DFT results

HSE06 gives Vac_{Ni}^{0} (site 4 of 4) in tetragonal TiNi9Sb2 (space group P4/mmm) (48-atom supercell) an electronic density of states near the Fermi level (within about 0.4 eV) of 0.414 states/eV per atom. PET-OMAD-S+D3(BJ) (machine-learned potential) gives monoclinic Sn2BiSbSeS4 (space group Cm) a compression modulus of 49 GPa. r2SCAN predicts that the (100) surface plane of tetragonal U2Ru2Sn (space group P4/mbm) (7.5-Å-thick slab) has a theoretical bandgap of 0.00 eV. HSE06+D3(BJ) gives Al_{Ga}^{0} (site 2 of 5) in trigonal ordered Ga0.625Al0.375Se0.5S0.5 (space group P3m1) (pure-element reservoirs, 48-atom supercell) (remark: doubtful: it includes the strain energy of another functional's geometry) a ΔE_f of -0.27 eV. MS1 gives the (100) surface plane of monoclinic CoPt3Ni2 (space group C2/m) (12.9-Å-thick slab) a work function φ of 4.98 eV. PBEsol gives Al_{Ga} in hexagonal CaPd2Ga3 (space group P6/mmm) (on 1 of 18 sublattice sites) an electronic density of states near the Fermi level (within about 0.4 eV) of 0.434 states/eV per atom. PBEsol predicts that the (010) surface plane of monoclinic RuSbAs (space group P21/c) (12.8-Å-thick slab) has a valence band maximum below the vacuum level of 4.87 eV. PBEsol gives monoclinic Tl2Pb2Se3 (space group C2/m) a Debye temperature from elastic wave velocities of 135.0 K and a m_h* (harmonic average over directions) of 0.184 m_e.